DFT results

According to DFT-PBEsol, a freestanding 4 nm (111) film of cubic Co (Fm-3m, cubic) (20-layer slab at 300 K, current in the [10-1] direction, from site projections within atomic spheres) (remark: a lower magnetic state may have been missed) has a share of the ballistic conductance (layer 7 from the top) of 5.2 %, a share of the ballistic conductance (layer 8 from the top) of 5.1 %, a share of the ballistic conductance (layer 9 from the top) of 5.2 % and a share of the ballistic conductance (layer 10 from the top) of 5.2 %.